DFT-r2SCAN run on Sc5AlSb6 in #146 finished: average volume per atom = 31.0 Å³/atom
HSEsol run on rhombohedral NiF3 in R-3c finished: average volume per atom = 10.8 Å³/atom
DFT-HSE06 run on ScSbSe in P4/nmm, +3% uniaxial strain along [001] finished: average volume per atom = 24.5 Å³/atom
DFT-r2SCAN run on Rb2ZrClI3Br2 in #8 finished: average volume per atom = 39.2 Å³/atom